Computed values

pristine NiSi(010) in the Pnma setting with b as the smallest lattice parameter, surface Si atom (bonded to 4 Ni, and to Ga of the adsorbate; 0.1 Å above the adsorbate-free surface's top heavy atom) beside reacted GaMe3 (split into CH3Ga (on Ni and Si) and 2 × CH3 (on Si)), coverage 0.89 × 10¹⁴ cm⁻² by r2SCAN+rVV10 (remark: the thin slab distorts; the surface is metastable, as it has a lower form; other products may be lower) → minimum bond distance r_min(Si–Ni) 2.25 Å, longest Si–Ni bond 2.40 Å, length of the Si-Ga bond to the adsorbed species 2.50 Å